a free-standing HfO2 slab (parent phase: polar orthorhombic Pca21, orientation: (001), cation layers: 4) ([001] polar axis, 1×2 in-plane supercell, 1 extra O²⁻ on the positive surface and 1 missing from the negative surface per 52 Å²) was studied in r2SCAN+rVV10 (remark: not checked against measurements; it may have no barrier to the lower form; only metastable), where its interlayer relaxation between cation layers 1 and 2 relative to the bulk (numbered from the positive polar surface) equals -3.8 %, its interlayer relaxation between cation layers 2 and 3 relative to the bulk (numbered from the positive polar surface) equals -0.6 % and its interlayer relaxation between cation layers 3 and 4 relative to the bulk (numbered from the positive polar surface) equals -3.1 %.